Computed values

According to r²SCAN+rVV10, VCr3Te8 in P-1 has an electronic DOS at the Fermi energy of 0.40 per eV per atom.
According to DFT (r2SCAN), Sc8FeAg2 in C2/m has an electronic DOS at the Fermi energy of 0.42 per eV per atom.
According to DFT (r2SCAN), KMnHfS3 in Cmcm has an electronic DOS at the Fermi energy of 0.21 per eV per atom.
According to r²SCAN+U, Ni2F5 in C2/m has an electronic DOS at the Fermi energy of 0.15 per eV per atom.
According to DFT (r2SCAN), AuPdLaSr in Amm2 has an electronic DOS at the Fermi energy of 0.71 per eV per atom.
According to DFT (r2SCAN), Ru8La3P8 in P4/mmm has an electronic DOS at the Fermi energy of 0.38 per eV per atom.
According to DFT (r2SCAN), Zr5VAu2 in P-4m2 has an electronic DOS at the Fermi energy of 0.57 per eV per atom.
At the DFT (r2SCAN) level, CuNi4Si in C2/m shows an electronic DOS at the Fermi energy of 0.61 per eV per atom.
According to r²SCAN+U, Rh2PdCoO6 in Cmmm has an electronic DOS at the Fermi energy of 0.50 per eV per atom.
At the DFT (r2SCAN) level, Ca3Pd3In in Cmcm shows an electronic DOS at the Fermi energy of 0.44 per eV per atom.
At the DFT (r2SCAN) level, Cu3NiSr2Sb4 in P-4m2 shows an electronic DOS at the Fermi energy of 0.42 per eV per atom.
According to DFT (r2SCAN), Pd4Cu3Ge2 in C2/m has an electronic DOS at the Fermi energy of 0.28 per eV per atom.
According to DFT (r2SCAN), CaAg6Ge2 in P4/mmm has an electronic DOS at the Fermi energy of 0.31 per eV per atom.
According to DFT (r2SCAN), Cu4Ca3Si4 in Immm has an electronic DOS at the Fermi energy of 0.45 per eV per atom.
At the DFT (r2SCAN) level, NiCo in Pmma shows an electronic DOS at the Fermi energy of 0.55 per eV per atom.
At the DFT (r2SCAN) level, BaPd4Bi2 in I4/mcm shows an electronic DOS at the Fermi energy of 0.56 per eV per atom.
According to DFT (r2SCAN), Cu2RuZr3 in P-3m1 has an electronic DOS at the Fermi energy of 0.75 per eV per atom.
According to DFT (r2SCAN), Nb2BiO6 in C2/m has an electronic DOS at the Fermi energy of 0.13 per eV per atom.
According to r²SCAN+rVV10, WTa2Se2S4 in P3m1 has an electronic DOS at the Fermi energy of 0.43 per eV per atom.
At the DFT (r2SCAN) level, GaRhAg2 in P4/mmm shows an electronic DOS at the Fermi energy of 0.21 per eV per atom.
At the DFT (r2SCAN) level, La2Pd2Ge in Immm shows an electronic DOS at the Fermi energy of 0.26 per eV per atom.
According to DFT (r2SCAN), Zn3Cu12Si in P4/mmm has an electronic DOS at the Fermi energy of 0.29 per eV per atom.
According to DFT (r2SCAN), In5PtRh4 in P4/mmm has an electronic DOS at the Fermi energy of 0.36 per eV per atom.
According to DFT (r2SCAN), Au2MgSb in P4/mmm has an electronic DOS at the Fermi energy of 0.28 per eV per atom.